Computed values

crystal; system; method; remark; ΔEB(O 1s) relative to the perfect crystal [eV]
rhombohedral perovskite lanthanum aluminium oxide; interstitial H atom paired with an interstitial H atom, charge +2, atom: O with 1 H at 0.98 Å, 2 Al at 1.96 to 2.03 Å and 4 La at 2.59 to 3.03 Å, 1.0 Å from the defect; PBEsol ΔSCF on r²SCAN geometries; such values missed their lab check; 2.41